Computed values

[SevenNet-0 (machine-learned potential)] calcium indate (Fd-3m, no. 227): shear modulus (Hill average) = 37.59 GPa, Young's modulus (Hill average) = 102.1 GPa, elastic constant C11 = 148.8 GPa, elastic constant C12 = 105.5 GPa, elastic constant C44 = 54.36 GPa, Poisson's ratio (Hill average) = 0.358
[DFT (r2SCAN)] BiInTi6 (P-6m2, no. 187): lowest optical phonon at the zone centre (negative if imaginary) = 68.95 cm⁻¹
[MS2] Ga3MgCa (I-4m2, no. 119): density of states within about 0.2 eV of the Fermi level = 0.237 states/eV per atom
[MACE-MPA-0 (machine-learned potential)] GaKGeS4 (I-4, no. 82): formation energy = -0.74 eV per atom
[SevenNet-l3i5 (machine-learned potential)] Al2TeSSe (Cc, no. 9): shear modulus (Hill average) = 11.14 GPa, Young's modulus (Hill average) = 28.47 GPa, Poisson's ratio (Hill average) = 0.278, longitudinal speed of sound in a polycrystal = 3.319 km/s, transverse speed of sound in a polycrystal = 1.840 km/s, elastic Debye temperature = 197.4 K
[PET-OMAD-S (machine-learned potential)] In2SeS (R3m, no. 160): shear modulus (Hill average) = 21.44 GPa, Young's modulus (Hill average) = 55.38 GPa, elastic constant C11 = 76.25 GPa, elastic constant C12 = 34.62 GPa, elastic constant C13 = 24.13 GPa, elastic constant C33 = 80.21 GPa
[hybrid DFT (HSE06)] Ga3InAsSb3 (Cm, no. 8): formation energy = 0.02 eV per atom
[r2SCAN+SOC] CrTa3 (P4/mmm, no. 123): density of states within about 0.2 eV of the Fermi level = 1.216 states/eV per atom, mean Fermi velocity = 4.094 10⁵ m/s
[SevenNet-0 (machine-learned potential)] Sn2Ni (Fm-3m, no. 225): volume = 20.8 Å³ per atom
[SevenNet-l3i5 (machine-learned potential)] Li4KCs3O4 (P1, no. 1): bulk modulus = 15 GPa
[r2SCAN+rVV10+SOC] Sc2MgTe4 (R-3m, no. 166): electron effective mass = 0.59 electron masses
[DFT (PBEsol)] AlBNP (Pmm2, no. 25), +2.4% uniaxial strain along [001]: density of states within about 0.2 eV of the Fermi level = 0.188 states/eV per atom, mean Fermi velocity = 7.848 10⁵ m/s, Drude plasma energy (mean over directions) = 5.587 eV, resistivity times mean free path, ρλ (mean over directions) = 14.04 10⁻¹⁶ Ω m²
[DFT (PBEsol)] Co5Ge (Amm2, no. 38) (remark: doubtful: it relaxed to a cell whose proportions differ from the given one's by over 8%): volume = 10.7 Å³ per atom
[DFT (r2SCAN)] GaZn2Zr (I4/mmm, no. 139): density of states within about 0.2 eV of the Fermi level = 0.523 states/eV per atom, mean Fermi velocity = 6.085 10⁵ m/s, Drude plasma energy (mean over directions) = 5.760 eV, Drude plasma energy (in the basal plane) = 5.307 eV, Drude plasma energy (along c) = 6.572 eV, resistivity times mean free path, ρλ (mean over directions) = 9.993 10⁻¹⁶ Ω m²
[DFT (PBEsol)] AlLi2BaS4 (I222, no. 23) (remark: doubtful): resistivity from phonons at 300 K (in the basal plane) = 296.6 μΩ cm, resistivity from phonons at 300 K (along c) = 619.4 μΩ cm, electron-phonon coupling constant λ = 1.290, electrons' mean free path at 300 K = 1.402 nm
[PBEsol+DMFT] AlPt4Ti (Cmmm, no. 65), +3% biaxial strain in the (001) plane, other dimensions held: largest lasting moment of a d shell in the paramagnet = 0.066 μB, largest instantaneous moment of a d shell = 1.524 μB, mass enhancement of the quasiparticles = 1.044